Simulation summary

## gas-phase dissociative electron attachment e⁻ + BCl3(PMe3) → BCl2(PMe3) + Cl⁻
PBE0-D3(BJ)//ωB97X-D3(BJ) results
remark: not checked against measurements
thermochemical threshold Eth(0 K): 1.05 eV

## orthorhombic Na2In (#20), r2SCAN structure, axes a < c < b
PBEsol + Boltzmann transport with a constant relaxation time results
remark: the same calculation in r2SCAN missed its lab check on Hall coefficients for a constant mean free path; its Fermi surface is small, so slight doping could change this greatly
ordinary low-field Hall coefficient RH for B ∥ a at 295 K (negative for electrons): -126 ×10⁻¹⁰ m³/C
ordinary RH at 295 K (H ∥ b, low-field limit, negative if electron-like): -234 ×10⁻¹⁰ m³/C
low-field ordinary Hall coefficient RH at 295 K for B ∥ c: -255 ×10⁻¹⁰ m³/C
ordinary Hall coefficient R0 in the weak-field limit at 295 K, averaged over directions (negative for electron-like carriers): -205 ×10⁻¹⁰ m³/C

## amorphous-phase InGaZnO4, O atom (bonded to 1 In, 1 Ga and 1 Zn; 3.19 Å from the defect) at interstitial H (charge -1; as H on metal; nearest metals In at 1.8 Å, In at 2.0 Å, Ga at 3.0 Å, Ga at 3.0 Å and In at 3.1 Å)
r2SCAN meta-GGA results
remark: not checked against measurements; a learned potential made the glass; usually not the lowest form at this charge; includes a lasting rearrangement of the glass; without the cell's charged background, about 0.2 eV higher per unit of positive charge; with the core hole its sign may differ
initial-state oxygen 1s core-electron binding energy minus its mean value in the film without defects: -0.11 eV
initial-state O 1s core-level binding energy shift relative to the same atom in the defect-free structure: -0.07 eV

## fcc La (Fm-3m), r2SCAN structure
r2SCAN with spin–orbit coupling results
remark: the structure isn't fully relaxed; the lattice has imaginary phonons at 295 K in one or more functionals
ρ₀ × λ, isotropic constant electron mean free path: 8.14 ×10⁻¹⁶ Ω m²

## amorphous SiO2 surface with 1.4 free OH/nm², etch step (*O)3Si(OH) + HF(g) → (*O)3SiF + H2O(g) (HF replacing OH), at the Si that starts bonded to O at 1.62, O at 1.63, O at 1.65 and O at 1.66 Å, whose 1.62 Å bond breaks, 1.45 nm² cell
HSE06-D3(BJ)//r2SCAN+rVV10 results
remark: r2SCAN+rVV10 missed its lab check on barriers; one patch of a glass that a learned potential made; one site of one small amorphous model; the surface is metastable, as it has a lower form
intrinsic activation barrier (referenced to the adsorbed reactants): 1.05 eV
ETS (relative to separated reactants): 0.62 eV
transition-state energy relative to the adsorbed products: 1.02 eV

## amorphous In-Ga-Zn-O (In:Ga:Zn = 2:1:1), O atom (bonded to 3 In and 1 Ga; 2.74 Å from the defect) at interstitial H (charge -1; as a hydroxyl; nearest metals Zn at 2.3 Å, In at 2.6 Å, In at 2.7 Å, In at 3.0 Å and In at 3.0 Å)
r2SCAN meta-GGA results
remark: such values missed their lab check; a learned potential made the glass; it may ionize in a larger cell; metals trap two of the electrons, and in HSE06 such forms are almost never as stable as charge +1
C_Q(¹⁷O): 1.27 MHz
ηQ: 0.22

## NH3-assisted hydrolysis of the Ga–P bond in the GaP cluster model Ga(OH)2(H2O)-PH2 in aqueous solution, 3 further explicit waters, etchant at 1 mol/L, hydrolysis
r2SCAN-D4/SMD//B3LYP-D4 results
remark: this method missed its lab check; the metal has fewer neighbors than in many solids, so may react far more easily than its film; the metal may hold too few waters; ωB97M-V's barriers on metals are below measured ones
activation free energy at 25 °C (largest rise from the reactants or any earlier minimum): 71.4 kJ/mol
log10 of the per-bond transition state theory rate in s⁻¹ at 25 °C in 1 M etchant: 0.3

## NH3/Ir(111) with 1.9 acac nm⁻² preadsorbed, 1.61 nm² cell, acac: acetylacetonate
r2SCAN+rVV10//rev-vdW-DF2 results
remark: the same calculation in rev-vdW-DF2 missed its lab check on clean surfaces; the clean surface's cell may differ in width
change in adsorbate binding energy from the clean surface (positive = weakened, negative = strengthened): -0.13 eV

## the gas-phase dissociative ionization e⁻ + WF6(SMe2) → WF5(SMe2) + F⁺ + 2 e⁻
r2SCAN-D4//ωB97X-D3(BJ) results
remark: not checked against measurements
thermochemical threshold Eth(0 K): 21.82 eV

## wurtzite GaN doped with Ge (6.25% of cation sites), charge-compensated by cation vacancies (2.08% of cation sites), stress-free, one quasi-random Ga44Ge3N48 cell
DFT (PBEsol) results
remark: not checked against measurements
k_t²: 1.6 %

## indium gallium oxide (amorphous, 1 In per 5 Ga), Ga atom (bonded to 4 O; to 5 O without the defect; 2.69 Å from the defect) at interstitial H (charge -1; as a hydroxyl; nearest metals Ga at 2.4 Å, Ga at 2.7 Å, In at 2.7 Å, Ga at 2.9 Å and Ga at 3.6 Å)
r2SCAN meta-GGA results
remark: such values missed their lab check; a learned potential made the glass; metals trap two of the electrons, and in HSE06 such forms are almost never as stable as charge +1; includes a lasting rearrangement of the glass
⁷¹Ga C_Q: -23.2 MHz
ηQ: 0.61

## amorphous Si3N4 with 4.3 NH2 and 4.3 NH per nm², reaction PH2(tBu) → C4H10P* + H* (by P-H scission, with the H going to the surface's N, opening one of the surface's Si-N bonds; PH2(tBu) = (tert-butyl)phosphine), 1.16 nm² cell, gas at 10 Pa
transition-state theory on optB88-vdW//r2SCAN+rVV10 results
remark: r2SCAN+rVV10 missed its lab check on sticking probabilities; its edge-sharing tetrahedra may be unusually reactive; one patch of a glass that a learned potential made; the product can fall back, so it assumes a further step that takes 1 s; the slab has a lower form
log10 of the net rate per site in s⁻¹ at 150 °C, ignoring competing reactions: -17.7
log10 of the net rate per site in s⁻¹ at 250 °C, ignoring competing reactions: -16.9
log10 of the net rate per site in s⁻¹ at 350 °C, ignoring competing reactions: -16.4
log10 of the net rate per site in s⁻¹ at 450 °C, ignoring competing reactions: -16.0